Crystal, Symmetry, System, Functional, Remark, Result, observed
3C-SiC, F-43m, +1.5% biaxial strain in the (110) plane, r²SCAN, -, computed E_g^dir 4.821 eV, "unstrained SiC (cubic, F-43m): smallest direct gap = 6.0 eV (300 K)"
Ca4Co4BCSi2, C2/m, -, N12, -, volume per atom 16.8 Å3/atom, -
B4P3Sb, Amm2, +0.75% uniaxial deformation along [100], PBEsol on HSE06 bands+SOC, doubtful, "one-third of the trace of the electron mobility tensor at 300 K 810.0 cm² V⁻¹ s⁻¹; μ_e along the stress axis at 300 K 1007 cm² V⁻¹ s⁻¹; mean electron mobility transverse to the applied stress at 300 K 711.2 cm² V⁻¹ s⁻¹; directionally averaged hole mobility at 300 K 2188 cm² V⁻¹ s⁻¹; μ_p (∥ stress, 300 K) 3980 cm² V⁻¹ s⁻¹; average μ_h normal to the stress axis at 300 K 1292 cm² V⁻¹ s⁻¹", -
ZrNiSi2, P4/nmm, -, r²SCAN, -, D_calc 5.632 g cm⁻³; mean distance to the closest neighbouring atom 2.488 Å; cell length a 3.681 Å; length of lattice vector c 8.969 Å; average nearest-neighbor distance at the 12-coordinate Zr site 2.864 Å, -
NaRb2TlF6, R-3, -, DFT-LDA, doubtful: it includes the strain energy of another functional's geometry, enthalpy of formation -2.61 eV atom⁻¹, -
Sn4SSeTe2, R-3m, -, vdW-DF2, -, lowest optical-branch frequency at the BZ center (negative for an imaginary mode) -75.22 cm-1, -
RhPd2In3, P4/mmm, -, GGA-PBEsol, -, "orientationally averaged unscreened plasma frequency 6.009 eV; Drude ħω_p (ab-plane component) 6.068 eV; ħω_p,c 5.891 eV; ρ × λ (directional average) 10.78 10⁻¹⁶ Ω m²; basal-plane ρλ 10.10 10⁻¹⁶ Ω m²; out-of-plane (c-axis) ρλ product 12.47 10⁻¹⁶ Ω m²", -
Cs3NaS, Pm-3m, keeping the Cs3NaSe lattice, r²SCAN, -, computed E_g^dir 0.775 eV, -